First-principles data

KPbPuBr₆ (#102) by r²SCAN+U => atomic volume 39 Å^3/atom
Ni₁₂ZnGa₃ (#123) by r2SCAN => D(E_F) 0.54 per eV per atom